DFT results

Q: What does r2SCAN meta-GGA give for cubic SrRuO3 in Pm-3m (remark: not the ground state; doubtful)?
A: The magnetization M is 0.4 μB per atom.
Experiment gives SrRuO3 (GdFeO3-type orthorhombic perovskite, Pnma) a saturation moment per atom of 0.32 μB (approximate).